Within r2SCAN, the (111) surface plane of Ca₃₂Ti₇TaN₃₂ [P1, #1] is found to have a surface energy σ of 1.16 J/m2.
Within r2SCAN+rVV10, ordered ZnSn₀.₅Si₀.₅P₂ [I4̄, #82] is found to have an atomic volume of 20.5 Å^3/atom.
Within r2SCAN, La3Ag4Al4 [Immm] is found to have a net spin moment of 0.00 μB/atom.
The (001) surface of Co4Be3Ge [P4/mmm] (no spin) was studied in r2SCAN+rVV10, where its surface energy σ equals 3.10 J/m2.
ordered Mg₀.₅Zn₀.₅S [P4̄m2, #115] was studied in G0W0 with spin-orbit coupling, where its calculated energy gap equals 4.46 eV.
Ba₈Sr₂Au₃WO₁₆ [P4̄m2, #115] was studied in r2SCAN, where its atomic volume equals 17.5 Å^3/atom.
Within r2SCAN, against HSE06's band edges, Cr on Si's site in Zn2SiO4 [Pbca] is found to have a donor energy level below the bottom of the conduction band of 2.22 eV and a depth of the defect's deepest level from the nearer band edge of 2.22 eV.
Within r2SCAN, Ti₂Ta₃B₆ [Cmmm, #65] is found to have a net spin moment of 0.00 μB/atom.
Within the study of a defect (r2SCAN+rVV10, against HSE06's band edges), the point defect Asᵢ in Bi₄As₂S₃ [P3̄m1, #164] is found to have an E_f(defect) at EF = (EV + EC)/2 for the most favorable chemical potentials of 0.03 eV and an interstitial E_f at EF = Eg/2 (elemental chemical potential) of 0.03 eV.
Within r2SCAN, Ta₅₄F [P4̄m2, #115] (no spin) is found to have a formation energy per atom of -0.03 eV/atom.
Cu2MgSiSe3S [Cm] was studied in r2SCANh, where its atomic volume equals 21.0 Å^3/atom.
The point defect Clᵢ in CuCd₂GaSe₄ [I4̄2m, #121] was studied in the study of a defect (r2SCAN+rVV10, against HSE06's band edges), where its E_f(defect) at EF = (EV + EC)/2 for the most favorable chemical potentials equals 2.04 eV and its interstitial E_f at EF = Eg/2 (elemental chemical potential) equals 0.58 eV.